Calculated properties

RPBE//rev-vdW-DF2 run on the reaction Ru(CH3)Cp(CO)* → RuCp(CO)* + CH3* on Ru(0001) (remark: the top lies below the separated reactants or products) finished: activation barrier from the adsorbed reactant = -0.02 eV
r2SCAN+rVV10//rev-vdW-DF2 run on decomposition of the SiH adsorbate to H and Si adatoms on molybdenum (110) (remark: the same calculation in rev-vdW-DF2 missed its lab check) finished: activation barrier from the adsorbed reactant = 0.41 eV
rev-vdW-DF2 run on the reaction HCl* → Cl* + H* on Si-terminated C54-TiSi2(111) precovered with 10.3 Cl per nm², 1.36 nm² cell (remark: this method missed its lab check on clean surfaces' barriers; the surface itself rearranges; the layer rearranges into a lower form than its reference; an adsorbed state may be short-lived; the layer has a lower arrangement that the search missed; counts from the reactant's rearranged layer; may include a further rebuilding of the surface; the saddle is mainly another motion than the bond's breaking) finished: activation barrier from the adsorbed reactant = 0.71 eV, reverse activation barrier from the separately adsorbed products = 1.39 eV
optB88-vdW//rev-vdW-DF2 run on surface reaction cyclo[C(CH2)CHCHCHCH](ads) → cyclo[C(CH2)CCHCHCH](ads) + H(ads) on PtSi(011) (Si termination, b < a < c setting) (remark: the same calculation in rev-vdW-DF2 missed its lab check; only an estimate, as no saddle converged) finished: activation barrier from the adsorbed reactant = 1.59 eV, energy of the transition state relative to the gas-phase reactant = -1.17 eV
RPBE//rev-vdW-DF2 run on reaction C6H6* → CHCHCHCHCHCH* on Rh(111) finished: activation barrier from the adsorbed reactant = 1.50 eV, energy of the transition state relative to the gas-phase reactant = 0.89 eV
RPBE//rev-vdW-DF2 run on elementary step cyclo[CH2CH2CH2CHCH]* → cyclo[CH2CH2CHCHCH]* + H* on the Ni/Si-terminated NiSi(111) surface finished: activation barrier from the adsorbed reactant = 1.25 eV, energy of the transition state relative to the gas-phase reactant = 0.51 eV
RPBE//rev-vdW-DF2 run on the reaction CH2OH* → HCHO* + H* on Mo/Si-terminated tetragonal MoSi2(110) finished: activation barrier from the adsorbed reactant = 0.78 eV
r2SCAN+rVV10//rev-vdW-DF2 run on fragmentation of surface-bound Ir(acac)(CO)2 into Ir(CO)2 and acac adsorbates on iridium (111), acac: acetylacetonate (remark: the same calculation in rev-vdW-DF2 missed its lab check; a much lower path may exist; DFT didn't follow the whole path) finished: activation barrier from the adsorbed reactant = 1.17 eV, energy of the transition state relative to the gas-phase reactant = -2.40 eV